At the r²SCAN level, a (101)-oriented Ga3VNb4 surface [I4/mcm, tetragonal] (slab thickness = 11.1 Å) shows a surface energy of 2.34 J/m2. At the PBEsol level, the point defect Ca_Mg (13-fold site) in CuPd2Mg5 [Pbam, orthorhombic] (1/20 substitution) shows a density of states within about 0.4 eV of the Fermi level of 0.349 states/eV per atom. At the PET-OMat-S (machine-learned potential) level, Ta3NbC5 [Cm] shows a shear modulus (Hill average) of 157.7 GPa, a Young's modulus (Hill average) of 390.5 GPa, a highest zone-centre vibration of the computed cell of 686.3 cm⁻¹, an energy of mixing from Ta4C5 and Nb4C5 in the I4/m structure of 0.955 meV/atom, a Poisson's ratio (Hill average) of 0.238 and a longitudinal speed of sound in a polycrystal of 6.591 km/s. At the WC level, Sc2HfZr2Co2 [P1] (remark: doubtful: it includes the strain energy of another functional's geometry) shows an energy of mixing from Sc2Zr3Co2 and Sc2Hf3Co2 in the C2/m structure of 2.011 meV/atom. At the PBEsol level, a (10-10)-oriented Al3AgLa3Ge2 surface [P-62m, hexagonal] (slab thickness = 18.9 Å) shows a surface energy of 1.05 J/m2. At the OFR2 level, a neutral As-on-Si antisite in Ti2SiAs3 [P-4m2] (48-atom cell, from the pure elements) (remark: doubtful: it includes the strain energy of another functional's geometry) shows a defect formation energy of 0.28 eV. According to r2SCAN+D3(BJ), Ga4In4SSe7 [Cm, monoclinic] has a lattice constant a of 6.686 Å, a lattice constant b of 3.860 Å and a lattice constant c of 32.97 Å. According to r²SCAN, Al5PtRh4 [P4/mmm, tetragonal] has a lattice constant a of 2.951 Å and a lattice constant c of 15.46 Å. At the MACE-MPA-0 (machine-learned potential) level, NiRb2Br4Cl2 [I4/mmm, tetragonal] shows an elastic constant C44 of 6.39 GPa, a Poisson's ratio (Hill average) of 0.321, a longitudinal speed of sound in a polycrystal of 2.142 km/s, a transverse speed of sound in a polycrystal of 1.101 km/s and an elastic Debye temperature of 117.8 K. According to r²SCAN, the point defect Cd_Fe in Heusler GaCo2Fe (1/8 substitution) has a density of states within about 0.4 eV of the Fermi level of 0.540 states/eV per atom, a spin polarisation near the Fermi level of -31.54 %, a net spin moment of the cell of 38.34 μB and a largest spin moment on one atom of 2.991 μB. According to HSE06, ordered Hf0.5Zr1.5Ni3 [Cm, monoclinic] has an energy of formation of -0.32 eV/atom. At the r2SCAN+rVV10 level, the (110) surface of MnNiSn [F-43m] (10.2 Å film) shows a surface energy of 1.53 J/m2. According to HISS, a (110)-oriented Al5TaTi4 surface [P4/mmm, tetragonal] (slab thickness = 4.0 Å) has a work function of 4.11 eV. At the r²SCAN level, a (101)-oriented Ni4Pt5Co4 surface [I4/m, tetragonal] (slab thickness = 10.2 Å) shows a net moment of 1.06 μB/atom. At the PBEsol level, NiPtBa6 [P-31c, trigonal] shows a volume of 45.3 Å³/atom. According to HSE12s, a (101)-oriented Sc4La2Ge3O2 surface [I4/mmm, tetragonal] (slab thickness = 12.6 Å) (remark: doubtful: it includes the strain energy of another functional's geometry) has a surface energy of 1.21 J/m2.